At the HSE06+D3(BJ) level, MoTiS<sub>2</sub>Te<sub>2</sub> (P3m1) shows a lowest optical phonon at the zone centre (negative if imaginary) of 35.88 cm⁻¹. According to PET-OMAD-S (machine-learned potential), Ta<sub>4</sub>Ti (R-3m) ((0001) in-plane biaxial strain of -1.2%) has a lowest optical phonon at the zone centre (negative if imaginary) of 83.65 cm⁻¹. According to DFT (PBEsol), Zr5TiSn2 (I4/mmm) (+1.5% shear strain between [001] and [110]) has a lowest optical phonon at the zone centre (negative if imaginary) of 29.27 cm⁻¹. According to DFT (PBEsol), GaAl2N3 (P63mc) (+1% biaxial strain in the (0001) plane) has a lowest optical phonon at the zone centre (negative if imaginary) of 89.82 cm⁻¹, a mean lattice thermal conductivity at 300 K of 137.1 W/(m K), a lattice thermal conductivity across the c axis at 300 K of 165.2 W/(m K), a lattice thermal conductivity along the c axis at 300 K of 81.06 W/(m K) and a mean lattice thermal conductivity at 300 K with a single isotope of each element of 143.1 W/(m K). At the HSE12s level, Mo<sub>3</sub>B<sub>4</sub> (Immm) shows a lowest optical phonon at the zone centre (negative if imaginary) of 52.47 cm⁻¹. At the PET-OMAD-S (machine-learned potential) level, Sn<sub>2</sub>AlIn (P4/mmm) (remark: doubtful: it relaxed to a cell whose proportions differ from the given one's by over 8%) shows a lowest optical phonon at the zone centre (negative if imaginary) of 45.26 cm⁻¹. According to rVV10, titanium(IV) sulfide (P6<sub>3</sub>mc) (+2.4% biaxial strain parallel to (0001), zero out-of-plane strain) has a lowest optical phonon at the zone centre (negative if imaginary) of 20.50 cm⁻¹. According to DFT (r2SCAN), AlGa<sub>2</sub>Ni<sub>2</sub> (P-3m1) ((0001) in-plane biaxial strain of +1%) has a lowest optical phonon at the zone centre (negative if imaginary) of 145.6 cm⁻¹. According to DFT (LDA), InCsSe (Cmcm) has a lowest optical phonon at the zone centre (negative if imaginary) of 36.61 cm⁻¹. According to DFT (r2SCAN), La<sub>4</sub>Se<sub>3</sub>O<sub>4</sub> (Amm2) ((010) in-plane biaxial strain of -2.4%) has a lowest optical phonon at the zone centre (negative if imaginary) of 32.90 cm⁻¹ and a long-wavelength refractive index (mean over directions) of 2.960. At the r²SCAN+D3(BJ)-ATM level, Al<sub>2</sub>Se<sub>5</sub> (I4/m) ((001) in-plane biaxial strain of +1%) shows a lowest optical phonon at the zone centre (negative if imaginary) of 96.63 cm⁻¹, a mean electronic relative permittivity of 8.313, a long-wavelength refractive index (mean over directions) of 2.883 and a birefringence (extraordinary less ordinary index) of -0.731. According to DFT (r2SCAN), MgCaSe<sub>2</sub> (P4/mmm) has a lowest optical phonon at the zone centre (negative if imaginary) of 81.30 cm⁻¹. According to HSE06+D3(BJ), HgGaBr4 (P-1) (at 6 GPa) has a lowest optical phonon at the zone centre (negative if imaginary) of 24.49 cm⁻¹. According to DFT (PBEsol), Al<sub>2</sub>CuAgO<sub>4</sub> (P-6m2) (-3.6% biaxial strain parallel to (0001), zero out-of-plane strain) has a lowest optical phonon at the zone centre (negative if imaginary) of 56.21 cm⁻¹, a mean electronic relative permittivity of 6.062, a long-wavelength refractive index (mean over directions) of 2.462 and a birefringence (extraordinary less ordinary index) of -0.299. At the PET-OMat-S (machine-learned potential) level, Ga<sub>2</sub>Zn<sub>3</sub> (P-3m1) shows a lowest optical phonon at the zone centre (negative if imaginary) of 53.28 cm⁻¹. At the hybrid DFT (HSE06) level, Pd<sub>5</sub>Mg (Cmmm) ((001) in-plane biaxial strain of +2.4%) shows a lowest optical phonon at the zone centre (negative if imaginary) of 105.7 cm⁻¹. According to DFT (PBEsol), monoclinic nickel diphosphide ((010) in-plane biaxial strain of +3%) has a lowest optical phonon at the zone centre (negative if imaginary) of 99.38 cm⁻¹. At the DFT (PBEsol) level, Ga<sub>2</sub>AuLa (R-3m) ((0001) in-plane biaxial strain of -1.5%) shows a lowest optical phonon at the zone centre (negative if imaginary) of 76.07 cm⁻¹. According to r²SCAN+rVV10, CoC<sub>2</sub>N<sub>2</sub>S<sub>2</sub> (C2/m) (at 0.5 GPa) has a lowest optical phonon at the zone centre (negative if imaginary) of 144.5 cm⁻¹. At the DFT (PBEsol) level, Rh<sub>7</sub>Ti (Fm-3m) shows a lowest optical phonon at the zone centre (negative if imaginary) of 123.0 cm⁻¹. According to hybrid DFT (HSE06), Cs2AuCdI (P4/nmm) (at 2 GPa) has a lowest optical phonon at the zone centre (negative if imaginary) of 11.42 cm⁻¹. At the DFT (r2SCAN) level, GaAl<sub>2</sub>Zn<sub>6</sub>V<sub>3</sub> (C2/m) (at 8 GPa) shows a lowest optical phonon at the zone centre (negative if imaginary) of 131.9 cm⁻¹. At the PET-OMat-S+D3(BJ) (machine-learned potential) level, As2Se3 (C2/m) (-3% uniaxial strain along [100]) shows a lowest optical phonon at the zone centre (negative if imaginary) of 58.70 cm⁻¹. At the DFT (r2SCAN) level, SrCu4P2 (R-3m) shows a lowest optical phonon at the zone centre (negative if imaginary) of 68.09 cm⁻¹.